| Compound | Space group | Case | Theory | Calculated band gap [eV] |
|---|---|---|---|---|
| O7 Sc1 Si2 Y1 | C2/c | C2-ordered, unlike-pair fraction 33% | HSE03 | 6.22 |